{"formula": "Li2PbO2", "sg": "Imm2, no. 44", "xc": "r2SCAN", "enthalpy of formation [eV atom⁻¹]": -1.6}
{"formula": "Bi2VO5", "sg": "I4mm, no. 107", "xc": "r²SCAN+U+rVV10", "magnetic moment [μ_B/atom]": 0.0}
{"formula": "MnVO3-II", "xc": "r²SCAN+U", "ρ [g cm⁻³]": 5.11}
{"formula": "Re6Co16Si7", "sg": "Fm-3m, no. 225", "xc": "r2SCAN", "remark": "the magnetic order is undecided", "magnetic moment [μ_B/atom]": 0.6}